rhombohedral MgPd4ScSn2 (space group R-3m, No. 166)
functional: rev-vdW-DF2
density of states within about 0.4 eV of the Fermi energy: 0.426 states/eV per atom

rhombohedral Ba2LaO6Ru (space group R-3, No. 148), Br at the O position, 1 out of 18
functional: r²SCAN+D3(BJ)
remark: not the ground state; doubtful: it includes the strain energy of another functional's geometry
ΔE_sub: 2.39 eV

rock-salt SnSe (space group Fm-3m), (001) surface, 14.9 Å film
functional: PBEsol+SOC
remark: doubtful: it includes the strain energy of another functional's geometry
surface formation energy: 0.26 J/m2

tetragonal Co3Ga4Mn (110) (space group P4/mmm, No. 123), slab thickness = 5.9 Å
functional: hybrid DFT (HSE06)
remark: doubtful
electron work function: 4.21 eV

InGaB2As4 (space group P1), (010) surface, 7.4 Å film
functional: DFT-PBEsol
E_vac − E_CBM: 4.58 eV

tetragonal La5NS4 (space group I4/mmm, No. 139)
functional: hybrid DFT (HSE06)
remark: doubtful: it includes the strain energy of another functional's geometry
formation energy per atom: -2.11 eV/atom

monoclinic ordered Hg0.5Zn0.5Se (010) (space group Cm, No. 8), slab thickness = 6.2 Å
functional: DFT-PBEsol
calculated bandgap energy: 1.18 eV

stannite-type Cu2GeS4Zn, Ga at the Cu position, 1 out of 10
functional: hybrid DFT (HSE06)
calculated largest energy gap near the Fermi level: 1.072 eV
calculated gap between the highest occupied and lowest unoccupied levels: 0.000 eV
experiment: undoped Cu2GeS4Zn (stannite, I-42m): band gap 2.25 eV (300 K, direct)

trigonal Au3BiIn3Sb2 (11-20) (space group P3m1, No. 156), slab thickness = 4.6 Å
functional: hybrid DFT (HSE06)
calculated bandgap energy: 0.00 eV

tetragonal Mo10PSi5 (space group I422, No. 97), As at the Si position (next to 8 Mo and 2 P), 1 out of 15
functional: DFT-PBEsol
ΔE_sub: 1.55 eV

Ba4SeTe3 (space group Cmmm), Sb substituting for Se, 1 in 4
functional: DFT (r2SCAN)
remark: doubtful
largest single-site spin moment (m_max): 0.569 μ_B

orthorhombic AgBa4Zn3 (space group Pmm2, No. 25)
functional: DFT (r2SCAN)
a-axis length: 4.706 Å
b-axis length: 5.155 Å
cell parameter along the c axis: 11.70 Å

L12 Pd3Sn (space group Pm-3m, No. 221), Mg at the Sn position, 1 out of 8
functional: LDA (VWN)
largest single-site spin moment (m_max): 0.000 μ_B

tetragonal Ag2Cu3 (001) (space group P4/nmm, No. 129), slab thickness = 16.4 Å
functional: hybrid DFT (HSE06)
calculated bandgap energy: 0.00 eV

AlSe (space group P63mc), sheet, 2 layers
functional: BLYP+D3(BJ)
E_vac − E_CBM: 3.39 eV

FeCoHfSi2 (space group I-4m2), Ga substituting for Co, 1 in 5
functional: DFT-PBEsol
ΔE_sub: 2.01 eV